Simulation summary

LiVO3 in R3c; r2SCAN meta-GGA (remark: without LO-TO splitting); highest zone-center phonon: 917 cm-1
VF2 in Pbcn, (221) surface; r2SCAN meta-GGA; surface energy: 0.87 J/m2
Sn$_{17}$Ge$_6$ in I$\bar{4}$3m, no. 217, temperature: 300; r2SCAN meta-GGA; lattice thermal conductivity in its best direction at 300 K by the Boltzmann equation in r2SCAN: 7.48 W/(m K); mean lattice thermal conductivity with one isotope of each element at 300 K by the Boltzmann equation in r2SCAN: 8.25 W/(m K); share of the heat-carrying phonons' scattering that is by four-phonon collisions at 300 K by the Boltzmann equation in r2SCAN: 11.8 %; free path beyond which half of the heat is carried at 300 K by the Boltzmann equation in r2SCAN: 473.6 nm; lattice thermal conductivity along a at 300 K by the Boltzmann equation in r2SCAN: 7.48 W/(m K); lattice thermal conductivity along b at 300 K by the Boltzmann equation in r2SCAN: 7.48 W/(m K)
HfTiNi$_2$Ge$_2$ (110) in P$\bar{4}$m2, no. 115, no spin; r2SCAN meta-GGA; surface energy: 2.29 J/m2